PET-OMat-S (machine-learned potential) predicts that Ge2Pb5C in Pmm2 has a lowest Γ-point phonon frequency excluding acoustic modes (imaginary reported as negative) of -25.60 cm^-1.